Calculated properties

[PBEsol] tetragonal MoSi2, neutral silicon vacancy (VSi), 27 atoms per supercell: average nearest-neighbor outward relaxation at the defect site = 0.006 Å, largest displacement of a host atom = 0.102 Å
[PBEsol] N5Sc3Y2 (space group C2/m, monoclinic), oxygen-on-nitrogen substitution (ON) (next to 3 Sc and 3 Y), 1 in every 15 substituted (remark: doubtful): energy of substitution = -3.39 eV
[PBEsol] BiMoN3, carbon-on-nitrogen substitution (CN) (1-fold site) in a sheet, 6.67% C doping (remark: doubtful): work function φ = 7.83 eV
[rev-vdW-DF2] W2SeTe3 (space group Pmm2): cell volume per atom = 24.3 Å³/atom
[PET-OMat-S (machine-learned potential)] Ti4Si3Ge (space group Fmmm), neutral Ti vacancy (site 2 of 2), 32-atom cell, from the pure elements: E_form = 1.59 eV
[PBEsol] NiPtSi2(010) surface (space group Pmn21, orthorhombic), 10.8 Å thick film: D(E) averaged from about 0.2 eV below to about 0.2 eV above E_F = 0.332 states/eV per atom
[r2SCAN] N5Ti2VZr2(010) surface (space group Imm2, orthorhombic), 6.5 Å thick film (remark: doubtful: it includes the strain energy of another functional's geometry): surface energy σ = 1.51 J m-2
[HSE06] ScAlN2 (space group P4/mmm): theoretical E_g (direct) = 1.825 eV
[revPBE] Al4NiRhRu2 (space group R-3m, rhombohedral), neutral ruthenium on the rhodium site (RuRh), 32 atoms per supercell (remark: doubtful: the average over energy may be far from the value at the Fermi level itself, and can even change the other way): D(E) averaged from about 0.4 eV below to about 0.4 eV above E_F = 0.253 states/eV per atom
[PBEsol] TiSnS4 (space group Imma): a = 6.855 Å, b-axis length = 7.295 Å, unit cell dimension c = 10.15 Å, mass per unit volume = 3.858 g/cc, avg. NN distance r_NN = 2.455 Å, shortest interatomic distance = 2.419 Å
[HSE06@PBE] IIn(010) surface (space group Cmcm, orthorhombic), 18.6 Å thick film: ionization potential (IP) = 4.97 eV
[PET-OMat-S (machine-learned potential)] ordered Sc0.5In0.5N (space group Pmmn, orthorhombic), neutral nitrogen vacancy (VN) (next to 4 In and 2 Sc), 32-atom simulation cell, with respect to the elemental phases: E_form = 1.95 eV
[PBEsol] Ge2BiSbTe5 (space group Cm): mean separation ⟨d⟩ between antimony and its 6 closest neighbors = 3.045 Å, mean separation ⟨d⟩ between bismuth and its 6 closest neighbors = 3.090 Å
[PBEsol] B1 CHf: ΔH_f = -1.02 eV per atom [experimental value: formation enthalpy -225.9 kJ/mol, or -1.171 eV/atom (cubic, 298 K)]
[PBE+D4] Al2CaSi2 (space group P-3m1, trigonal): D(E) averaged from about 0.2 eV below to about 0.2 eV above E_F = 0.135 states/eV per atom
[PBE] antifluorite Mg2Sn (space group Fm-3m), (111) surface, 15.7 Å film: E_vac − E_CBM = 3.16 eV